At the r²SCAN+rVV10 level, CrMnAsF [P21/m] shows a volume of 14.0 Å³ per atom. According to r2SCAN, Al₂IrO₅ [Cmcm, orthorhombic] has a magnetic moment of 0.00 μB per atom.